With hybrid DFT (HSE06), we obtain for a neutral Cu-on-Ag antisite in AgCuS (Cmcm) (24-atom cell, from the pure elements) (remark: doubtful: it includes the strain energy of another functional's geometry) an energy of formation of -0.14 eV.
With mBEEF, we obtain for the neutral zinc vacancy in MgSc₂Zn (P4mm) (32-atom cell, chemical potentials of the pure elements) (remark: doubtful: it includes the strain energy of another functional's geometry) an energy of formation of 1.39 eV.
Calculations on neutral interstitial boron in Hf₄Zr₃N₈ (C2/m) (30-atom cell, chemical potentials of the pure elements) with hybrid DFT (HSE06) (remark: doubtful: it includes the strain energy of another functional's geometry) yield an energy of formation of 2.63 eV.
With DFT-LDA, we obtain for a neutral bismuth-on-selenium antisite in Bi₂Se₃ (R-3c) (in the selenium-rich limit, using a cell of 30 atoms) (remark: doubtful: it includes the strain energy of another functional's geometry) an energy of formation of 1.96 eV.
Calculations on a neutral Mg-on-Hf antisite in Mg3Hf2TiN6 (C2/m) (36-atom cell, from the pure elements) with AM05 (remark: doubtful: it includes the strain energy of another functional's geometry) yield an energy of formation of 5.05 eV.
With DFT-LDA, we obtain for the neutral scandium vacancy (6-fold site) in Sc₅NCl₈ (C2/m) (28-atom cell, chemical potentials of the pure elements) (remark: doubtful: it includes the strain energy of another functional's geometry) an energy of formation of 2.65 eV.
Calculations on the neutral hafnium vacancy in Mg₂Sc₃Hf (P4/mmm) (24-atom cell, chemical potentials of the pure elements) with r²SCAN-L (remark: doubtful: it includes the strain energy of another functional's geometry) yield an energy of formation of 2.87 eV.
Calculations on neutral interstitial fluorine in MgZnO₂ (P2/m) (32-atom cell, chemical potentials of the pure elements) with hybrid DFT (HSE06) (remark: doubtful: it includes the strain energy of another functional's geometry) yield an energy of formation of 3.15 eV.